Calculated properties

When antiperovskite Sr3SnO (Pm-3m) is calculated with PET-OMat-S (machine-learned potential), the volume is 27.9 Å^3/atom.